Simulation summary

PBEsol run on tetragonal VTiCN (space group P4/mmm, #123) finished: bulk modulus B = 305 GPa
PBE+D3(BJ) run on rhombohedral scandium(III) telluride (Sc2Te3) (space group R-3m, #166) finished: bulk modulus B = 34 GPa
MACE-MPA-0 (machine-learned potential) run on tetragonal hafnium tungsten sulfide HfWS8 (space group P422, #89) finished: bulk modulus B = 52 GPa
EAM (force field) run on trigonal Pt-Cu-Al compound PtCuAl3 (space group P-3m1, #164) (remark: doubtful: it relaxed to a cell whose proportions differ from the given one's by over 8%) finished: bulk modulus B = 89 GPa
PBEsol run on α-tin (space group Fd-3m, #227) finished: bulk modulus B = 41 GPa [experiment: bulk modulus 42.5 GPa (semiconducting form)]
LDA run on Ga2AlSbAs2 (space group P3m1) finished: bulk modulus B = 65 GPa
MACE-MPA-0 (machine-learned potential) run on monoclinic cobalt ruthenium nickel silicide CoRuNi2Si4 (space group Pm, #6) finished: bulk modulus B = 169 GPa
SevenNet-0 (machine-learned potential) run on monoclinic ordered Sn0.5Si0.5O2 (space group Cc, #9) finished: bulk modulus B = 19 GPa